{"compound": "cyclo[C(CH2CH2)CH(O)CHCHCHCH]* + O* → cyclo[C(CHCH2)CH(O)CHCHCHCH]* + OH* on Ru(10-15)", "method": "r²SCAN+rVV10//rev-vdW-DF2", "remark": "not checked against measurements", "reaction energy (each species adsorbed separately) [eV]": -0.22}
{"compound": "free-standing rutile (P42/mnm) SnO2(101) slab with 5 cation layers", "system": "clean slab", "method": "one-shot HSE06 on r²SCAN+rVV10 orbitals and geometries", "remark": "not checked against measurements; a one-shot gap may be too wide; the k-mesh can miss a band edge", "electron affinity (from the bulk band edge, mean of both faces) [eV]": 5.81}